crystal  space group  method  result
Ba2Fe2Rh2As3P  C2, No. 5  GGA-PBEsol  lowest optical phonon at the zone centre (negative if imaginary) 78.43 cm⁻¹
Ba2BeN2  I4/mmm, No. 139  r²SCAN  lowest optical phonon at the zone centre (negative if imaginary) 72.40 cm⁻¹; mean lattice thermal conductivity at 300 K 2.885 W/(m K); lattice thermal conductivity across the c axis at 300 K 2.640 W/(m K); lattice thermal conductivity along the c axis at 300 K 3.373 W/(m K); mean lattice thermal conductivity at 300 K with a single isotope of each element 2.889 W/(m K)